Simulation summary

Y3Co7Pt2 [R-3m] by SevenNet-0 (machine-learned potential) → bulk modulus 123 GPa